First-principles data

BH3 on Ir(111) by optB88-vdW//rev-vdW-DF2 (remark: the same calculation in rev-vdW-DF2 missed its lab check on binding energies) => harmonic free energy of adsorption at 10 Pa (200 °C) -1.36 eV, harmonic free energy of adsorption at 10 Pa (300 °C) -1.11 eV, harmonic free energy of adsorption at 10 Pa (400 °C) -0.86 eV
cyclo[C(CH2CH3)CH2CH2CHCHCH] adsorbed on Mo(110) by r²SCAN+rVV10//rev-vdW-DF2 (remark: the same calculation in rev-vdW-DF2 missed its lab check on binding energies) => harmonic free energy of adsorption at 10 Pa (200 °C) -1.70 eV, harmonic free energy of adsorption at 10 Pa (300 °C) -1.40 eV, harmonic free energy of adsorption at 10 Pa (400 °C) -1.10 eV
CH3NCH2 bound to the Si-terminated (210) face of HfSi (unit cell with b < c < a) by optB88-vdW//rev-vdW-DF2 (remark: the same calculation in rev-vdW-DF2 missed its lab check on binding energies) => harmonic free energy of adsorption at 10 Pa (200 °C) -0.29 eV, harmonic free energy of adsorption at 10 Pa (300 °C) -0.01 eV, harmonic free energy of adsorption at 10 Pa (400 °C) 0.26 eV
I adatom on N/Ti-terminated TiN(100) by rev-vdW-DF2 (remark: this method missed its lab check on binding energies) => harmonic free energy of adsorption at 10 Pa (200 °C) -2.00 eV, harmonic free energy of adsorption at 10 Pa (300 °C) -1.80 eV, harmonic free energy of adsorption at 10 Pa (400 °C) -1.59 eV